1. pyrite-type ruthenium oxide: SevenNet-l3i5 (machine-learned potential) enthalpy of formation -0.92 eV/atom; vs measured: RuO2 (P42/mnm): formation enthalpy -72.8 kcal/mol (298 K)